DFT results

According to r²SCAN, the (100) facet of rock-salt NdTe has a γ_surf of 0.36 J/m^2.
At the r²SCAN level, a neutral Al vacancy in BaAg5Al7 [Imm2] (Al-rich) shows an energy of formation of 0.78 eV.
At the r²SCAN+rVV10 level, spinel Y2MgTe4 shows a bulk modulus of 45 GPa.
At the an optimally tuned hybrid (PBE-based) level, DyBiSe3 [#160] (remark: 4f levels left out) shows a calculated E_g^dir − E_g (optimally tuned hybrid) of 0.00 eV, a tuned short-range exact-exchange admixture of 32.6 % and a spread Ω of the Wannier function used in the optimal tuning of 3.03 Å².
At the r²SCAN level, RbAgBi2O4 [#12] shows a magnetic moment per atom of 0.00 μ_B/atom.
At the GGA-PBEsol level, the (01-15) surface of Zr4O [R-3] shows a γ_surf of 2.10 J/m^2.
According to r²SCAN+rVV10, Li2PdF6 [#136] has an E_f of -2.32 eV atom⁻¹.
At the r²SCAN+rVV10 level, K2TiSi3O9 [P63/m] shows a shear modulus of 48 GPa and an elastic modulus of 121 GPa.
According to r²SCAN+rVV10, InSb2Se [#123] has a magnetic moment per atom of 0.00 μ_B/atom.
According to r²SCAN, In2BiTe [#166] has a magnetic moment per atom of 0.00 μ_B/atom.
According to LDA, the (011) facet of Lu2Ni2Al [#71] (non-spin-polarized) has a γ_surf of 1.70 J/m^2.
At the r²SCAN level, an isolated Cu solute atom in rock-salt HfN shows a solution energy of Cu of 2.11 eV, an enthalpy of dissolution per Cu atom at saturation of 2.11 eV, a volume change per Cu solute atom of -0.7 Å³ and a heat of solution at saturation minus that from the element of 0.00 eV.
According to the study of adsorption in HSE06 (starting from r²SCAN's structures), the (0001) facet of MgNi4O8 [#166] (slab: large) has an adsorption energy E_ads of H2O calculated with the HSE06 hybrid functional of -1.56 eV.
At the r²SCAN level, the (100) facet of Zn16SnSi16Sb31 [#5] shows a γ_surf of 0.70 J/m^2.
According to r²SCAN, CaPt2AlSi [#129] has an E_f of -1.09 eV atom⁻¹.
At the r²SCAN level, the (0001) facet of Ti2TlC MAX phase shows a γ_surf of 1.75 J/m^2.
At the r²SCAN level, Nb3O [#167] shows a volumetric mass density of 8.22 g/cm^3, an energy relative to competing phases of 140 meV atom⁻¹, an energy of cohesion of 6.48 eV atom⁻¹ and an electronic density of states at the Fermi level N(E_F) of 0.62 per eV per atom.
At the r²SCAN level, the (001) facet of La3AsTe3 [#11] shows a molecular H2O adsorption energy (DFT, r2SCAN) of -0.86 eV.
According to HSE, Cu3ZnNi4V16O48 [#5] has a volumetric mass density of 3.61 g/cm^3 and an energy relative to competing phases of 6 meV atom⁻¹.
At the r²SCAN level, Ti5Al2Sn [#69] shows an E_f of -0.37 eV atom⁻¹.
According to HSE, CuSn2As3 [Cc] has a calculated VBM–CBM gap of 0.00 eV.
According to r²SCAN, the (001) facet of Hf7Sn8GeO32 [#69] has a γ_surf of 1.43 J/m^2.
At the r²SCAN level, Ag24P36H [#12] (remark: the magnetic order is undecided) shows a site magnetic moment (max.) of 0.07 μ_B and a magnetisation μ_0M of 0.01 T.
According to HSE06, as a correction to r²SCAN+rVV10, the (11-1) facet of Cd2Zn2Te3Se [#5] has an ionisation energy calculated with HSE06 of 5.76 eV and an EA (HSE06) of 3.99 eV.